| Crystal | Symmetry | Case | Functional | Remark | Result |
|---|---|---|---|---|---|
| a shorted capacitor of polar (Pca21) Hf0.5Zr0.5O2 (001) between W(110) electrodes | - | 8 cation planes thick, ordered alloy, bcc W strained to fit the film, abrupt single-domain model, polarization counted from cubic fluorite, with 1/6 O removed for each outermost cation at its top interface, polarized away from the top interface | r²SCAN+rVV10 | not checked against measurements | out-of-plane electric field in the film (negative when opposite to the polarization) 1.9 MV/cm |
| wurtzite zinc monoxide | - | As at the Zn position (As_Zn), charge +1, no free-carrier scattering, 1e20 defects/cm³ | r²SCAN + T-matrix and Boltzmann transport | this method missed its lab check on dopants that give free carriers; the defect's scattering is probably a little low | average phonon-defect relaxation rate 1/τ at 1.5 THz, force-constant change only 28 ns⁻¹; average phonon-defect relaxation rate 1/τ at 2 THz, force-constant change only 100 ns⁻¹; average phonon-defect relaxation rate 1/τ at 3 THz, force-constant change only 64 ns⁻¹; average phonon-defect relaxation rate 1/τ at 4 THz, force-constant change only 68 ns⁻¹ |
| In-Ga-Zn oxide (amorphous, 3:1:1 metal atomic ratio) | - | In atom (neighbours O at 2.06, 2.09, 2.11, 2.13 and 2.16 Å; nearest metal In at 3.20 Å; 2.17 Å from the defect) at an O vacancy (charge +1; the missing O was bonded to 2 In, 1 Ga and 1 Zn; nearest metals Ga at 1.6 Å, In at 2.2 Å, In at 2.3 Å, Zn at 2.6 Å and Ga at 3.2 Å) | LAK on r²SCAN geometries | a learned potential made the glass; the structure isn't a minimum in HSE06; it may ionize in a larger cell; this form is never the stable one in HSE06 | s-channel spin population in the atom's projector augmented-wave sphere 0.002 electrons; atomic p spin population (PAW sphere) -0.001 electrons; d-orbital spin population in the atom's PAW sphere 0.002 electrons |
| dissociative ionization of gas-phase MoO2Br2 by electron impact to give MoO2Br⁺ + Br + 2e⁻ | - | - | ωB97M-V//ωB97X-D3(BJ) | not checked against measurements | E_th (thermochemical, 0 K) 12.71 eV |
| Σ7 (111) twist grain boundary in fcc Rh | - | - | r2SCAN | - | nearest-neighbour Rh–Rh spacing (minimum) 2.44 Å |
| Mo(110) (clean surface) | - | Mo(CO)6 adsorbed on a full inhibitor layer of (dimethylamino)trimethylsilane (bound by SiMe3(NMe2) → SiC5H14N* + ½ H2; 2.0 per nm²), less one molecule per cell,, 1.54 nm² cell, gas at 10 Pa | transition-state theory on r²SCAN+rVV10 | not checked against measurements; the adsorbed molecule has taken so much charge that it has all but reacted; with estimated vibrations | log10 of the equilibrium fractional coverage by the intact molecule at 250 °C, ignoring reactions 0.0 |
| underdense amorphous InGaZnO4 of density 5.24 g/cm³ | - | O atom (bonded to 2 In and 2 Zn; 3.10 Å from the defect) at interstitial H (charge -1; as H on metal; nearest metals In at 1.8 Å, In at 1.9 Å, Zn at 2.8 Å, Zn at 3.0 Å and Zn at 3.3 Å) | r2SCAN | not checked against measurements; a learned potential made the glass; usually not the lowest form at this charge; includes a lasting rearrangement of the glass; without the cell's charged background, about 0.2 eV higher per unit of positive charge; with the core hole its sign may differ | initial-state ΔBE(O 1s) vs. the O mean in the defect-free film -0.02 eV; initial-state oxygen 1s core-electron binding energy minus that of the same atom without the defect -0.15 eV |
| SiFN(CH3)2(ads) → SiN(CH3)2(ads) + F(ads) on NiSi(111) with mixed Ni/Si termination | - | - | harmonic transition-state theory on rev-vdW-DF2 | this method missed its lab check on barriers | log10 of the backward rate constant in site⁻¹ s⁻¹ at 300 °C and unit coverages 3.0 |
| amorphous SiO2 with 4.1×10¹⁴ OH/cm² | - | reaction O-H* + RuO4 → O-RuO3(OH)* at a full inhibitor layer of butylphosphonic acid (bound by BuPO3H2 + OH* → PC4H10O3* + H2O; 3.4 per nm²), 1.45 nm² cell, gas at 10 Pa | transition-state theory on r²SCAN+rVV10 | not checked against measurements; one patch of a glass that a learned potential made; the product can fall back, so it assumes a further step that takes 1 s; the slab has a lower form; with estimated vibrations | lg(r_net / s⁻¹) per site, competing pathways excluded, T = 150 °C -29.2; lg(r_net / s⁻¹) per site, competing pathways excluded, T = 250 °C -25.9; lg(r_net / s⁻¹) per site, competing pathways excluded, T = 350 °C -23.7 |
| (100)-oriented Si0.5Ge0.5 with a 2×1 surface whose dimer atoms each carry one F | - | etch step (*Si)2SiF2 + HF(g) → (*Si)SiF3 + *SiH (HF breaking the Si-Si back bond; once the site has reacted with 1 F2), at the Si that starts bonded to F at 1.59, F at 1.59, Si at 2.33 and Si at 2.34 Å, whose 2.34 Å bond breaks, 1.22 nm² cell | RPBE//r²SCAN+rVV10 | not checked against measurements; one random arrangement of the alloy | energy of adsorption before reaction (negative = favourable) -0.02 eV; reaction energy from separated reactants to product -0.77 eV |
| H at an interstitial site near the interface between HfO2/SiO2 and strained Si0.75Ge0.25(001) (in-plane lattice parameter of Si) | - | 6.6 Å into the Si0.75Ge0.25 from interface 4, the lower (001) face of Si0.75Ge0.25 against SiO2, bonded to 2 Si at charge +1, bonded to 1 Si at charge -1 | HISS | one site in one model; a metastable level in HSE06; the same calculation in HSE06 missed its lab check | ε(+1/0) − E_VBM, Si0.75Ge0.25 0.87 eV; ε(0/-1) − E_VBM, Si0.75Ge0.25 0.64 eV |
| Gd-doped monoclinic HfO2 (P21/c) with Gd on 6.25% of cation sites and charge-compensating vacancies on 1.56% of O sites | - | clamped to the polar phase's (111) plane at +3% biaxial strain, in its own lowest orientation, one quasi-random Hf30Gd2O63 cell | r²SCAN+rVV10 | not checked against measurements | one third of the trace of the static dielectric tensor at fixed strain 18.3; clamped out-of-plane static dielectric constant, long axis tilted ~55° and 2-fold axis ~55° from the film normal, the normal lying within the obtuse angle 18.4; ε_∞ (mean) 4.62; ε_min^S (static, smallest principal value) 15.2; intermediate principal value of the clamped static dielectric tensor 19.1; largest principal static ε_r at constant strain 20.5 |
| Al in place of one Sc atom 4.8 Å below the Sc-terminated ScSi(010) surface | - | axes c < a < b | rev-vdW-DF2 | this method missed its lab check on pure metals; run without spin, though it may be magnetic | Al-for-Sc substitution energy vs. solid aluminum and scandium 2.42 eV |
| La-doped monoclinic Hf0.5Zr0.5O2 (P21/c) with La on 6.25% of cation sites and charge-compensating vacancies on 1.56% of O sites | - | clamped to the polar phase's (001) plane at -3% biaxial strain, in its own lowest orientation, one quasi-random Hf15Zr15La2O63 cell | r²SCAN+rVV10 | not checked against measurements | calculated bandgap (counting any defect levels) 4.06 eV |
| one Ag atom on free-standing monolayer 1H-MoS2 with one S vacancy in the upper face, at 4% biaxial tension | - | - | rev-vdW-DF2 on r²SCAN+rVV10 geometries | the same calculation in r2SCAN+rVV10 missed its lab check | E_b at the lowest-energy site, relative to the free atom (positive = bound) 2.65 eV; transition-state energy relative to the isolated atom, for passage through the sheet 1.45 eV; energy at the most stable site relative to an adatom on the pristine sheet -1.92 eV; E_TS for penetration vs. adatom on the pristine sheet 2.18 eV |
| Ba–Os pair (neutral atoms, isolated) | - | lowest electronic state found, head-on collision, by centre-of-mass energy | scalar-relativistic r²SCAN | not checked against measurements | internuclear separation at closest approach for E = 300 eV 1.016 Å; internuclear separation at closest approach for E = 1000 eV 0.766 Å; internuclear separation at closest approach for E = 3000 eV 0.565 Å |
| C | Fd-3m | under a constant hydrostatic pressure of 4 GPa, in tension along [111], other stresses relaxed, stress and strain counted from the hydrostatic state | r2SCAN | - | transverse strain along [1-10] at 13.2% tensile strain -0.5 %; transverse strain along [1-10] at 13.8% tensile strain -0.6 %; transverse strain along [1-10] at 14.4% tensile strain -0.6 %; transverse strain along [1-10] at 15% tensile strain -0.7 % |
| diffusion of the Si self-interstitial along the coincidence interface of tetragonal WSi2(110) with N-terminated TiN(111) | - | matched at 4:9 surface cells, rotated by 0.2°, TiN strained by 1.2% and 0.4% | r2SCAN | this method missed its lab check; an idealized interface | segregation energy relative to the same defect in bulk WSi2 (negative = favourable) -6.53 eV |
| beta-trisilicon tetranitride | - | As at the N position (As_N), on the N site with 3 Si neighbours at a mean 1.74 Å, net spin 1 μB at charge -1 and 0 μB at charge -2, in a metastable form at charge -1 | r2SCAN | one charge is never the lowest (negative U); such values missed their lab check | full width at half maximum of the emission band at 0 K for electron capture at charge -1 0.56 eV; emission linewidth at 0 K for hole capture by the -2 charge state 0.48 eV |
| gas-phase ion-pair formation e⁻ + LaCl2(OiPr) → LaCl(OiPr)⁺ + Cl⁻ + e⁻ | - | - | B2GP-PLYP-D3(BJ)//ωB97X-D3(BJ) | not checked against measurements | E_th (thermochemical, 0 K) 6.97 eV |
| gas-phase dissociation MgMe(NH2) → MgMe + NH2 | - | - | B2GP-PLYP-D3(BJ)//ωB97X-D3(BJ) | not checked against measurements | bond cleavage energy at 0 K 3.56 eV |
| hydroxylated monoclinic ZrO2(-111) with 4.5 bridging OH/nm² | - | reaction O-H* + SiH(NMe2)3 → O-SiH(NMe2)2* + HNMe2 (first ligand exchange), 1.33 nm² cell | RPBE//r²SCAN+rVV10 | not checked against measurements; a more strongly bound state lies off this path | ΔE_ads before reaction (negative if bound) 0.37 eV |
| gas-phase reaction Ru(chd)(CO)2 + Si(OH)2(OSiH3)2 → RuH(OSi(OH)(OSiH3)2)(chd)(CO)2 | - | second reactant: a molecular model of a geminal silanol; surface modeled: silica; chd: 1,3-cyclohexadiene | ωB97X-D3(BJ) (ωB97X-V for some structures) | the new group bends back onto the metal, which a surface may not allow | ΔS_rxn at 298 K and 1 bar -214.3 J/(mol K); ZPE contribution to the enthalpy of reaction -0.1 kJ mol⁻¹ |
| reaction Ni(CO)4* → Ni(CO)3* + CO* on Al/Ni-terminated NiAl(110) precovered with 5.3 CH3 per nm² | - | 0.94 nm² cell | harmonic transition-state theory on r²SCAN+rVV10//rev-vdW-DF2 | the same calculation in rev-vdW-DF2 missed its lab check on clean surfaces' barriers; the layer rearranges into a lower form than its reference; counts from the reactant's rearranged layer; the top may be too high, as its layer is in a higher form than the reactant's; may be too fast, as any rise to the separated fragments isn't counted | log10 k_fwd (s⁻¹) at 200 °C 11.1; log10 k_fwd (s⁻¹) at 300 °C 10.9; log10 k_fwd (s⁻¹) at 400 °C 10.8 |
| the gas-phase dissociative electron attachment e⁻ + GeBr3I → GeBr2I + Br⁻ | - | - | r²SCAN-D4//ωB97X-D3(BJ) | not checked against measurements | E_th (thermochemical, 0 K) -0.39 eV |
| Pt2CdZn | P4/mmm | - | TASK | not checked against measurements | spin-summed Fermi surface area 26.2 Å⁻²; ⟨v_F⟩ 13.2 ×10⁵ m/s; g(E_F), electronic density of states per atom at the Fermi level 0.215 states/(eV atom) |
| silicon vacancy defect on the (110) surface (Si termination) of B20-structured RhSi | - | ideal cut, lowest-energy termination | RPBE + transition-state theory with r²SCAN vibrations | the same calculation in r2SCAN missed its lab check on pure metals' adatoms; a lower path may exist | log10 of the single-defect diffusivity transverse to [001] in cm² s⁻¹ at 300 °C -18.6; base-10 logarithm of the surface mass-transport coefficient δD in cm³ s⁻¹ across [001] at 100 °C, stoichiometric material -43.6; base-10 logarithm of the surface mass-transport coefficient δD in cm³ s⁻¹ across [001] at 300 °C, stoichiometric material -32.0; base-10 logarithm of the surface mass-transport coefficient δD in cm³ s⁻¹ across [001] at 400 °C, stoichiometric material -28.8 |
| hydroxylated m-HfO2(-111) slab with 2.3 singly coordinated and 2.3 bridge-bonded OH groups per nm² of surface | - | C atom (bonded to 3 H and Si; one of 3 alike) of intact adsorbed SiMe3(NMe2), coverage 0.76 per nm² | HSE06 ΔSCF on r²SCAN+rVV10 geometries | its lab check passed, but had no case like this | E_B(C 1s) (adsorbate-free surface E_vac = 0, calibrated to one experimental line) 289.58 eV |
| interstitial H near the interface of pseudomorphic Al0.25Ga0.75N on GaN(0001) | - | 0.1 Å into the Al0.25Ga0.75N from interface 2, the N face, (000-1), of GaN against Al0.25Ga0.75N, bonded to 1 Ga + 1 N at charge +1, bonded to 1 Al + 2 Ga at charge -1 | r2SCAN | one site in one model; a metastable level in HSE06; the same calculation in HSE06 missed its lab check | ε(0/-1) − E_VBM, GaN 1.38 eV |
| cubic nickel | Fm-3m | Al on Ni's site at the 1/2⟨110⟩ edge dislocation, Burgers vector 1/2⟨110⟩, line along ⟨112⟩, glide plane (111), one defect per 8.7 Å of line | RPBE | - | d_NN(Al) in the bulk 2.53 Å; Lowdin charge of Al, bulk -0.90 e; local magnetic moment of Al in the bulk host (Hirshfeld partitioning) 0.06 μ_B |
| alpha-gallium mononitride | - | Cu at the Ga position (Cu_Ga), net spin 1 μB at charge -1 and 0 μB at charge -2 | DD-r²SCAN | such values missed their lab check | emission linewidth at 0 K for hole capture by the -2 charge state 0.43 eV |
| SiGe (F-43m) with B on 3.7% of the Ge sites (8.7×10²⁰ cm⁻³) | - | ordered alloy, periodic array of neutral dopants, at the undoped r2SCAN lattice, no spin-orbit coupling | LAK on r²SCAN geometries | not checked against measurements | band velocity at the Fermi surface normalized to the undoped band's (corrected for the dopant array's band folding) 0.99; Fermi-surface spectral weight of the unfolded band 99 %; B character of the band at the Fermi surface 1.8 %; contribution of the replaced host atom to the band at the Fermi surface before doping 2.2 % |